Calculated properties

When ordered Ba₀.₅Sr₀.₅HfO₃ (Cmcm, orthorhombic) is calculated with MACE-MPA-0+D3(BJ) (machine-learned potential), the K0 is 161 GPa.
When thortveitite (Sc₂Si₂O₇) (C2/m, monoclinic) is calculated with PBE, the K0 is 158 GPa.
We ran PET-OMat-S (machine-learned potential) on PtIrSi₂ (P2₁/m, monoclinic) and found that its K0 is 197 GPa.
When WMoN2 (P63/mmc) is calculated with PET-OMat-S (machine-learned potential), the K0 is 378 GPa.
When AgPtAu (C2/c) is calculated with EAM (force field), the K0 is 178 GPa.
When TiZrBiNaO₆ (Cm, monoclinic) is calculated with PBE, the K0 is 46 GPa.
When Li₈H₆O₆BrCl (Pm, monoclinic) is calculated with SevenNet-0 (machine-learned potential), the K0 is 18 GPa.
When GeSi₅C₅Sn (P3m1, trigonal) is calculated with GFN1-xTB (tight binding), the K0 is 160 GPa.
When NbTa₂C₃ (P3̄m1, trigonal) is calculated with PBEsol, the K0 is 337 GPa.
When Co₆FePt (Fm3̄m, cubic) is calculated with EAM (force field), the K0 is 177 GPa.
When Pt₃Ca₂O₈ (R3̄m, rhombohedral) is calculated with SevenNet-0 (machine-learned potential), the K0 is 123 GPa.
We ran PET-OMAD-S (machine-learned potential) on Sn₆CuAu₅ (P3̄m1, trigonal) and found that its K0 is 85 GPa.
When ordered Li₂GeSe₂.₅S₀.₅ (P1, triclinic) is calculated with PET-MAD-S 1.6 (machine-learned potential), the K0 is 31 GPa.
We ran MACE-MPA-0 (machine-learned potential) on AgMg₃ (Immm, orthorhombic) and found that its K0 is 44 GPa.
We ran SevenNet-0 (machine-learned potential) on ordered Mg₀.₂Cd₀.₄Hg₀.₄S₀.₄Te₀.₆ (Cm, monoclinic) and found that its K0 is 36 GPa.
We ran PBEsol on ordered Sc₀.₂₅Ga₀.₂₅Al₀.₅N (Pmm2, orthorhombic) and found that its K0 is 234 GPa.